Calculated properties

Calculations on InGa2Sb3 [C2221] with PET-OMat-S (machine-learned potential) yield a G_Hill of 23.01 GPa, a VRH Young's modulus of 58.10 GPa, a Poisson's ratio (Voigt–Reuss–Hill average) of 0.262, a H_V (empirical estimate) of 3.474 GPa, a polycrystalline P-wave velocity of 3.655 km/s and a S-wave velocity of the polycrystalline material of 2.075 km/s.